Simulation summary

CsY2Br7 [Cmmm, #65] by PET-OMat-S (machine-learned potential) → E_f -2.02 eV atom⁻¹